First-principles data

palladium monotelluride/β-Ga2O3(100) Schottky contact
functional: r2SCAN
interface energy E_int: 1.04 J m-2